With TPSS, we obtain for alpha-Ti (P63/mmc) an ab-plane ρ × λ of 12.73 10⁻¹⁶ Ω m² and a ρλ along the c-axis of 9.558 10⁻¹⁶ Ω m².
With GGA-PBE, we obtain for CoCuSnBi (P3m1) an ab-plane ρ × λ of 9.508 10⁻¹⁶ Ω m² and a ρλ along the c-axis of 20.12 10⁻¹⁶ Ω m².
With GGA-PBEsol, we obtain for TiTa$_{2}$CN$_{2}$ (P-6m2) (on the lattice of TiW2CN2) an ab-plane ρ × λ of 8.036 10⁻¹⁶ Ω m² and a ρλ along the c-axis of 11.91 10⁻¹⁶ Ω m².
With GGA-PBEsol, we obtain for WMoCSi (P3m1) an ab-plane ρ × λ of 19.09 10⁻¹⁶ Ω m² and a ρλ along the c-axis of 11.25 10⁻¹⁶ Ω m².
With GGA-PBE, we obtain for PdPt (P-3m1) an ab-plane ρ × λ of 3.946 10⁻¹⁶ Ω m² and a ρλ along the c-axis of 6.080 10⁻¹⁶ Ω m².
Calculations on TiWSi (P3m1) with GGA-PBEsol yield an ab-plane ρ × λ of 29.70 10⁻¹⁶ Ω m² and a ρλ along the c-axis of 36.80 10⁻¹⁶ Ω m².
With GGA-PBEsol, we obtain for D022 TaNi$_{3}$ (I4/mmm) an ab-plane ρ × λ of 12.10 10⁻¹⁶ Ω m² and a ρλ along the c-axis of 16.22 10⁻¹⁶ Ω m².
Calculations on AgAl (P-6m2) with GGA-PBEsol yield an ab-plane ρ × λ of 12.19 10⁻¹⁶ Ω m² and a ρλ along the c-axis of 11.85 10⁻¹⁶ Ω m².
With GGA-PBEsol, we obtain for PtAgCu$_{2}$ (R3m) an ab-plane ρ × λ of 7.496 10⁻¹⁶ Ω m² and a ρλ along the c-axis of 12.46 10⁻¹⁶ Ω m².
With GGA-PBEsol, we obtain for TiNbC2 (R-3m) an ab-plane ρ × λ of 10.11 10⁻¹⁶ Ω m² and a ρλ along the c-axis of 9.684 10⁻¹⁶ Ω m².
Calculations on MoCrC2 (P-3m1) (on the lattice of MoVC2) with GGA-PBEsol yield an ab-plane ρ × λ of 11.79 10⁻¹⁶ Ω m² and a ρλ along the c-axis of 11.41 10⁻¹⁶ Ω m².
Calculations on NbRh (P4/mmm) with GGA-PBEsol yield an ab-plane ρ × λ of 5.694 10⁻¹⁶ Ω m² and a ρλ along the c-axis of 5.519 10⁻¹⁶ Ω m².
Calculations on Ca2N (R-3m) (at 1.5 GPa) with GGA-PBEsol yield an ab-plane ρ × λ of 21.75 10⁻¹⁶ Ω m² and a ρλ along the c-axis of 228.9 10⁻¹⁶ Ω m².
With LDA, we obtain for hcp thallium metal an ab-plane ρ × λ of 13.68 10⁻¹⁶ Ω m² and a ρλ along the c-axis of 9.118 10⁻¹⁶ Ω m².
Calculations on TiSi$_{2}$ (titanium disilicide) (I4/mmm) with GGA-PBEsol yield an ab-plane ρ × λ of 6.759 10⁻¹⁶ Ω m², a ρλ along the c-axis of 8.843 10⁻¹⁶ Ω m² and an energy relative to the Fddd phase of 197.9 meV atom⁻¹.
Calculations on gamma-CuTi-type ZrAg with GGA-PBE yield an ab-plane ρ × λ of 12.13 10⁻¹⁶ Ω m² and a ρλ along the c-axis of 16.07 10⁻¹⁶ Ω m².
Calculations on hcp Hf (P63/mmc) with GGA-PBE yield an ab-plane ρ × λ of 15.16 10⁻¹⁶ Ω m² and a ρλ along the c-axis of 11.75 10⁻¹⁶ Ω m².
With PBE+D3(BJ), we obtain for HfTe$_{2}$ (hafnium(IV) telluride) (P-3m1) an ab-plane ρ × λ of 25.28 10⁻¹⁶ Ω m² and a ρλ along the c-axis of 78.16 10⁻¹⁶ Ω m².
Calculations on RhNi$_{2}$Al$_{3}$ (P-3m1) with GGA-PBE yield an ab-plane ρ × λ of 8.490 10⁻¹⁶ Ω m², a ρλ along the c-axis of 7.569 10⁻¹⁶ Ω m², a Voigt-Reuss-Hill Poisson ratio ν$_{VRH}$ of 0.365, an isotropic aggregate V$_{P}$ of 5.999 km/s, an aggregate shear-wave velocity V$_{S}$ of 2.766 km/s and an elastic Debye temperature θ$_{D}$ of 397.7 K.
Calculations on HfTaN$_{2}$ (R3m) with GGA-PBEsol yield an ab-plane ρ × λ of 11.70 10⁻¹⁶ Ω m² and a ρλ along the c-axis of 10.55 10⁻¹⁶ Ω m².
With GGA-PBE, we obtain for ZrCd (P4/nmm) an ab-plane ρ × λ of 11.59 10⁻¹⁶ Ω m² and a ρλ along the c-axis of 16.35 10⁻¹⁶ Ω m².
Calculations on TaGa$_{2}$ (P6/mmm) with GGA-PBE yield an ab-plane ρ × λ of 14.04 10⁻¹⁶ Ω m² and a ρλ along the c-axis of 9.740 10⁻¹⁶ Ω m².
With GGA-PBEsol, we obtain for InAlNSb (R3m) an ab-plane ρ × λ of 26.87 10⁻¹⁶ Ω m² and a ρλ along the c-axis of 56.69 10⁻¹⁶ Ω m².
Calculations on NiAgIr$_{2}$ (P4mm) with GGA-PBE yield an ab-plane ρ × λ of 6.893 10⁻¹⁶ Ω m² and a ρλ along the c-axis of 9.851 10⁻¹⁶ Ω m².
With GGA-PBE, we obtain for RuNiCo$_{3}$ (I4mm) an ab-plane ρ × λ of 5.986 10⁻¹⁶ Ω m² and a ρλ along the c-axis of 9.119 10⁻¹⁶ Ω m².
Calculations on VWC$_{2}$ (P-6m2) with GGA-PBE yield an ab-plane ρ × λ of 14.71 10⁻¹⁶ Ω m² and a ρλ along the c-axis of 4.601 10⁻¹⁶ Ω m².
Calculations on sudburyite (palladium monoantimonide) (P6$_{3}$/mmc) (at 4 GPa) with GGA-PBEsol yield an ab-plane ρ × λ of 10.19 10⁻¹⁶ Ω m² and a ρλ along the c-axis of 10.18 10⁻¹⁶ Ω m².
Calculations on HfMoN (P3m1) (on the lattice of HfMoC) with GGA-PBEsol yield an ab-plane ρ × λ of 14.20 10⁻¹⁶ Ω m² and a ρλ along the c-axis of 13.69 10⁻¹⁶ Ω m².
Calculations on TiTa$_{3}$ (R-3m) with GGA-PBEsol yield an ab-plane ρ × λ of 4.867 10⁻¹⁶ Ω m² and a ρλ along the c-axis of 4.918 10⁻¹⁶ Ω m².
With GGA-PBEsol, we obtain for NiCu2Zn (P4/mmm) (at 3 GPa) an ab-plane ρ × λ of 9.346 10⁻¹⁶ Ω m² and a ρλ along the c-axis of 18.21 10⁻¹⁶ Ω m².
With GGA-PBEsol, we obtain for TaSiC$_{2}$ (P3m1) an ab-plane ρ × λ of 14.58 10⁻¹⁶ Ω m² and a ρλ along the c-axis of 11.63 10⁻¹⁶ Ω m².
With RPBE, we obtain for hcp magnesium metal an ab-plane ρ × λ of 10.03 10⁻¹⁶ Ω m² and a ρλ along the c-axis of 9.058 10⁻¹⁶ Ω m².